First-principles data

[GGA-PBEsol] AgAuInAlS2Se2 [C2] (remark: doubtful: the cell and its end members may not have kept one structure): mixing energy relative to Au2InAlS2Se2 and Ag2InAlS2Se2 in the C2 structure = 4.103 meV per atom